Computed values

- SiHCH3(ads) → SiCH3(ads) + H(ads) on Si-terminated tetragonal MoSi2(112): harmonic transition-state theory on RPBE//rev-vdW-DF2 (remark: the surface itself rearranges) lg(k_rev/s⁻¹) at 300 °C, site-normalised, unit coverages 5.3